Simulation summary

orthorhombic MoRh2Pd (Pmmn) by r2SCAN -> ΔHf -0.2 eV per atom
monoclinic CaMg3Si4O12 (C2) by r2SCAN -> ΔHf -3.1 eV per atom
orthorhombic AgAu3Sn (Cmcm) by r2SCAN -> ΔHf 0.0 eV per atom
rhombohedral CeMn4S8 (R-3m) by r2SCAN -> ΔHf -1.1 eV per atom
monoclinic Tl2Pb3NpSe6 (C2/m) by r2SCAN+rVV10 -> ΔHf -0.9 eV per atom
tetragonal Ho5Au2Sb (I4/mcm) by r2SCAN -> ΔHf -0.9 eV per atom
tetragonal CaIrPtSi2 (I-4m2) by r2SCAN -> ΔHf -1.0 eV per atom
monoclinic Ta2PtSe2S4 (C2/m) by r2SCAN+rVV10 -> ΔHf -0.9 eV per atom
K4P2Se6·4H2O (Cmce) by r2SCAN -> ΔHf -1.0 eV per atom
tetragonal Sc4Pd15In (P4/mmm) by r2SCAN -> ΔHf -0.8 eV per atom
orthorhombic La3Ge5 (Fdd2) by r2SCAN -> ΔHf -0.9 eV per atom
orthorhombic PbPa2F11 (Ibam) by r2SCAN -> ΔHf -3.8 eV per atom
monoclinic Li4PbPtO6 (C2) by r2SCAN -> ΔHf -1.6 eV per atom
tetragonal BaNi6As2 (P4/mmm) by r2SCAN -> ΔHf -0.3 eV per atom
monoclinic Rb3Tm2BiS6 (C2/m) by r2SCAN+rVV10 -> ΔHf -1.8 eV per atom
tetragonal Y3Cu2Au (P4/mmm) by r2SCAN -> ΔHf -0.5 eV per atom
monoclinic RaIn2O4 (P2_1/m) by r2SCAN -> ΔHf -2.1 eV per atom
orthorhombic GeSF2 (Pnna) by r2SCAN+rVV10 -> ΔHf -1.7 eV per atom
SmNiGe (Pnma) by r2SCAN -> ΔHf -0.8 eV per atom
tetragonal Au2CuAl (I-4m2) by r2SCAN -> ΔHf -0.2 eV per atom
triclinic C22H22O4 (P-1) by r2SCAN+rVV10 -> ΔHf -0.2 eV per atom
orthorhombic Sr2AuSi (Amm2) by r2SCAN -> ΔHf -0.6 eV per atom
monoclinic CaZn(AsO4)F (C2/c) by r2SCAN -> ΔHf -2.3 eV per atom
monoclinic Ba2CaCuGa2F14 (C2/c) by r2SCAN+U -> ΔHf -3.4 eV per atom